α-chromium metal(111) surface, 8.9 Å film / r2SCAN+rVV10 / density of states within about 0.2 eV of the Fermi level 0.842 states/eV per atom
Co2IrAl3 (P-3m1) / GGA-PBEsol / bulk modulus 210 GPa